Simulation summary

boron-doped amorphous silica (4 B per 15 Si, Si₃₀B₈O₇₂ supercell), reaction B-O + H2 → B-H + H-O of one molecule with one B-O bond, attack on B with 3 O ligands, at one bond of length 1.37 Å selected for a low TS, leaving O attached to 1 B and 1 Si at 124° relative to the bond / r2SCAN+rVV10 (remark: this method missed its lab check on reaction energies; the glass is a bond-switching model) / free energy change of the reaction at 25 °C with every gaseous species at 1 bar 1.20 eV / free energy change of the reaction at 400 °C with every gaseous species at 1 bar 1.64 eV / free energy change of the reaction at 900 °C with every gaseous species at 1 bar 2.23 eV
amorphous phase of ZrO₂, reaction Zr-O + HBr → Zr-Br + H-O of one molecule with one Zr-O bond, for cleavage of one 1.96 Å bond selected for a low transition-state energy, where the attacked Zr has 6 O neighbors and the departing O has 2 Zr neighbors, with an Zr–O–Zr angle of 146° / r2SCAN+rVV10 (remark: this method missed its lab check on reaction energies; a learned potential made the glass; other bonds change too; the search is unsure in glasses with a metal) / free energy change of the reaction at 25 °C with every gaseous species at 1 bar 0.69 eV / free energy change of the reaction at 400 °C with every gaseous species at 1 bar 1.32 eV / free energy change of the reaction at 900 °C with every gaseous species at 1 bar 2.14 eV
phosphosilicate glass with one P to eight Si (modelled as Si32P4O74), reaction Si-O + H2S → Si-SH + H-O of one molecule with one Si-O bond, at one 1.62 Å bond picked as typical, with the attacked Si bonded to 4 O, and the leaving O to 2 Si at an angle of 141° to the bond / r2SCAN+rVV10 (remark: this method missed its lab check on reaction energies; the glass is a bond-switching model; other bonds change too) / free energy change of the reaction at 25 °C with every gaseous species at 1 bar 2.15 eV / free energy change of the reaction at 400 °C with every gaseous species at 1 bar 2.75 eV / free energy change of the reaction at 900 °C with every gaseous species at 1 bar 3.49 eV
amorphous phase of HfSiO₄, reaction Si-O + NH3 → Si-NH2 + H-O of one molecule with one Si-O bond, for cleavage of one 1.6 Å bond selected for a low transition-state energy, where the attacked Si has 4 O neighbors and the departing O has 2 Si neighbors, with an Si–O–Si angle of 130° / r2SCAN+rVV10 (remark: this method missed its lab check on reaction energies; a learned potential made the glass; the search is unsure in glasses with a metal; the attacked bond doesn't fully break) / free energy change of the reaction at 25 °C with every gaseous species at 1 bar 0.09 eV / free energy change of the reaction at 400 °C with every gaseous species at 1 bar 0.70 eV / free energy change of the reaction at 900 °C with every gaseous species at 1 bar 1.47 eV